| compound | symmetry | case | functional | remark | result | observed |
|---|---|---|---|---|---|---|
| (10-10) Be2Ru surface | P63/mmc | 11.2 Å film | DFT-LDA | - | vacuum work function 4.9 eV | - |
| ordered TiSi0.5Ge1.5 | Pm | - | GGA-PBEsol | - | volume 15 Å³/atom | - |
| NiAu | - | slab model of the (001) surface, about 14 Å thick | GGA-PBEsol | - | vacuum work function 5.1 eV | - |
| CaMg3Ti4O12 | Pm | - | r²SCAN | doubtful | electron effective mass m* 1.19 m0 | - |
| TiAuZn2 | Fm-3m | - | r²SCAN | - | formation enthalpy -0.2 eV atom⁻¹ | - |
| Ta2IrAl3 | P63/mmc | - | r2SCAN+D3(BJ)-ATM+SOC | - | mean density of states in a window of roughly ±0.4 eV centred on EF 0.476 states/eV per atom | - |
| LiTlHgTe2 | C2/m | - | HSE | - | calculated Eg^dir 1.323 eV | - |
| Nb3CrAl2C2 | P3m1 | In_Al center (15-fold site), 1 in 8 | r2SCAN+SOC | - | mean density of states in a window of roughly ±0.4 eV centred on EF 0.467 states/eV per atom | - |
| ordered Sc0.5Al0.5N | Pm | Vac_Al^{×} center (site 1 of 4), 32-atom cell | GGA-PBEsol | - | largest atomic spin magnetic moment 0.434 μ_B | - |
| (110) Al2GeS surface | I-42d | 7.9 Å film | HSE | - | calculated Eg^dir 1.421 eV | - |
| Cs2CdPb | Cmcm | K_Cs center, 25% K | TASK | - | calculated largest spacing between adjacent energy levels near the Fermi level 0.885 eV; calculated HOMO-LUMO energy gap ΔEHL 0.885 eV | - |
| (110) Ti3MoGa2 surface | P4/mmm | 4.5 Å film | r2SCAN+SOC | - | specific surface energy 2.0 J/m² | - |
| GaAl3BAs5 | R3m | - | r2SCAN+D4 | - | formation enthalpy -0.3 eV atom⁻¹ | - |
| ScZrNi4Al2 | P-6m2 | - | r²SCAN | - | length of lattice vector a 4.061 Å; unit-cell parameter c 8.080 Å | - |
| Pd3AuTe8 | C2/m | neutral Pd vacancy (site 2 of 2), 36-atom cell | r²SCAN | - | mean density of states in a window of roughly ±0.4 eV centred on EF 0.489 states/eV per atom | - |
| ZnTiNb2O8 | P2 | neutral Nb vacancy (4-fold site), 24-atom cell, from the pure elements | HSE | doubtful: it includes the strain energy of another functional's geometry | formation enthalpy 17.4 eV | - |
| IrCu | C2/m | (010) surface, 8.0 Å film | HSE | - | calculated bandgap 0.0 eV | - |
| Ca2RhAgN | P4/mmm | - | GGA-PBEsol | - | K0 83 GPa | - |
| Sc12CuIn3 | P4/mmm | Cd_In center (site 1 of 2), 1 in 6 | r²SCAN | doubtful: the average over energy may be far from the value at the Fermi level itself, and can even change the other way | spin polarisation in the vicinity of the Fermi level 42.62 % | - |
| K2Ag2GeS4 | Fddd | (001) surface, 5.2 Å film | DFT-LDA | - | conduction band minimum below the vacuum level 3.0 eV | - |
| (110) Zr3Te surface | P4/mmm | 7.8 Å film | SCAN+rVV10 | - | vacuum work function 3.8 eV | - |
| Rh2CoAl4 | P4/mmm | neutral Co-on-Rh antisite (site 2 of 2), 28-atom cell, from the pure elements | DFT-LDA | doubtful: it includes the strain energy of another functional's geometry | formation enthalpy 1.0 eV | - |
| CsK2CdF5 | Immm | - | DFT-LDA | doubtful | orientationally averaged effective hole mass (harmonic average) 1.898 m0 | - |
| V4Co5RhPt2 | Cm | - | r²SCAN | - | calculated bandgap 0.0 eV | - |
| (101) rutile tin(IV) oxide surface | - | 5.3 Å film | HSE | - | conduction band minimum below the vacuum level 5.9 eV | SnO2 (P42/mnm): electron affinity 4.5 eV |
| Fe2Ga3 | P-3m1 | - | GGA-PBEsol | - | lowest optical phonon frequency at Γ (imaginary shown as negative) 94.02 cm-1 | - |
| CoNi3Si4 | R3 | Si_Ni^{×} center, 32-atom cell, from the pure elements | HSE | doubtful: it includes the strain energy of another functional's geometry | formation enthalpy 4.6 eV | - |
| Y2PTe | R-3m | Vac_Te^{×} center, 28-atom cell | r²SCAN | - | mean density of states in a window of roughly ±0.4 eV centred on EF 0.387 states/eV per atom | - |
| Sc3Cu2Al | P4/mmm | Al_Cu^{×} center, 24-atom cell | HSE | - | mean density of states in a window of roughly ±0.4 eV centred on EF 0.478 states/eV per atom | - |
| La6GeTe3S2 | C2/m | Se_Te center (site 2 of 2), 1 in 9 | r²SCAN | - | mean density of states in a window of roughly ±0.4 eV centred on EF 0.458 states/eV per atom | - |
| (11-20) Sc4Zn3Al surface | R-3m | 7.0 Å film | HSE | - | calculated bandgap 0.0 eV | - |
| Zr5Te4 | I4/m | - | HISS | - | mean density of states in a window of roughly ±0.2 eV centred on EF 0.502 states/eV per atom | - |